Calculated properties

gaseous SiF(OH)2, name: fluorodihydroxosilicon / r2SCAN-D4//ωB97X-D3(BJ) (remark: not checked against measurements) / vertical ionization energy 8.98 eV / adiabatic ionization energy 7.57 eV / vertical electron affinity 0.72 eV / adiabatic electron affinity 1.40 eV / anion vertical detachment energy 2.35 eV
Al(Me-amd)(C2H5)2 adsorbed on Al-terminated RuAl(100), Me-amd: N,N'-dimethylacetamidinate / optB88-vdW//rev-vdW-DF2 (remark: the same calculation in rev-vdW-DF2 missed its lab check) / adsorption energy (negative if bound) -1.96 eV / formation energy (against Al(s), CH4(g), NH3(g) and H2(g)) 3.86 eV
amorphous SiO₂ surface with an OH density of 4.1 nm⁻², reaction HCOOH → O2CH* + H* (by O-H scission, opening one of the surface's Si-O bonds), 10 Pa gas pressure, 1.45 nm² cell / transition-state theory on HSE06-D3(BJ)//r2SCAN+rVV10 (remark: r2SCAN+rVV10 missed its lab check on sticking probabilities; a lower path may exist; one patch of a glass that a learned potential made; the product can fall back, so it assumes a further step that takes 1 s; the slab has a lower form; with estimated vibrations) / log10 of the net rate per site in s⁻¹, ignoring competing reactions (150 °C) -6.3 / log10 of the net rate per site in s⁻¹, ignoring competing reactions (250 °C) -5.3 / log10 of the net rate per site in s⁻¹, ignoring competing reactions (350 °C) -6.1 / log10 of the net rate per site in s⁻¹, ignoring competing reactions (450 °C) -7.3
wurtzite GaN, V_{Ga}, charge -1, spin 1, about Cs symmetry, nucleus: N with 3 Ga at 1.86 to 1.87 Å, 3.48 Å from the atom with the most spin, mean of 2 alike / r2SCAN on HSE06 geometries / quadrupole coupling eQVzz/h of ¹⁴N -1.58 MHz / net spin on the atom (in its Voronoi cell) 0.106 electrons
N_O defect in a-In-Ga-Zn-O with a cation ratio of In:Ga:Zn = 1:4:1, at the position of a host O atom formerly bound to Ga (1.88 Å), Ga (1.89 Å) and Ga (2.00 Å) / HISS (remark: a learned potential made the glass; not checked against measurements, and a related check on crystals missed; a single hole may be bound too weakly; one site in one model; may include the glass's own relaxation; includes a lasting rearrangement of the glass) / transition level below conduction band (+1/0) 1.84 eV / transition level above valence band (+1/0) 2.16 eV
the gas-phase dissociative electron attachment e⁻ + ZrCl4(py) → ZrCl4⁻ + pyridine, py: pyridine / r2SCAN-D4//ωB97X-D3(BJ) (remark: not checked against measurements) / thermochemical threshold energy at 0 K -0.58 eV
gas-phase dissociative electron attachment e⁻ + TiCpMe → TiMe + Cp⁻ / r2SCAN-D4//ωB97X-D3(BJ) (remark: not checked against measurements) / thermochemical threshold energy at 0 K 2.41 eV
intermediate species in Si–O bond rupture via NH₃ attack on Si(OH)₃-OSiH₃ (a molecular model of SiO₂) in aqueous medium, 3 further explicit waters, etchant at 1 mol/L, associative path; at this point: adduct / B3LYP-D4/C-PCM / Si-O distance (bond to the leaving group) 1.727 Å / Si-N distance (new bond) 2.012 Å / angle between the new bond and the bond to the leaving group 176 degrees